First-principles data

elementary step Ru(CH<sub>2</sub>CHCHCH)* + * → Ru* + CH<sub>2</sub>CHCHCH* on Ru(0001) by optB88-vdW//rev-vdW-DF2 (remark: this method puts whole depositions too far uphill) -> reaction energy relative to isolated adsorbed species, without coadsorbate interactions -0.19 eV
Mo(110) with 0.9 F per nm² on its terrace, etch step *MoF2 + *F → MoF3(g) (the Mo is an adatom, and takes F from the terrace), 1.12 nm² cell by r2SCAN+rVV10 (remark: not checked against measurements; a structure isn't fully relaxed) -> reaction energy with the adsorbed products as the final state 0.79 eV